First-principles data

Cl-modified TiN(100) (N → 3 Cl, 2.8 per nm²), initially bare, recoil ejection of Ti from the surface, θ = 0° kick along the outward normal to Ti, anchored by 1 Ti-N and 4 Ti-Cl bonds, 0.48 Å below the highest atom, 0.71 nm² cell, 0 K / r2SCAN molecular dynamics (remark: not checked against measurements; the free atom's calculated spin isn't the real one's) / outward kinetic energy left to the Ti once it has escaped (estimated after a recoil of 9.7 eV) 0.15 eV / outward kinetic energy left to the Ti once it has escaped (estimated after a recoil of 14.06 eV) 4.60 eV